First-principles data

crystal; symmetry; functional; formation energy per atom [eV/atom]
SnP₂O₃Cl₈; P-1, triclinic; r²SCAN+rVV10; -1.4
Rb₃CmV₂O₈; P-3m1, trigonal; DFT-r2SCAN; -2.7
MnLiK₂Br₅; Cmc2₁, orthorhombic; r²SCAN+U+rVV10; -1.7
Fe₂BiCl₈; C2/m, monoclinic; r²SCAN+U+rVV10; -1.0